First-principles data

WSi2 (I4/mmm), Na migration by the interstitial mechanism by r2SCAN (remark: not checked against measurements; may not be converged with the cell's size) → solution energy at the highest saddle (against bulk Na) 10.34 eV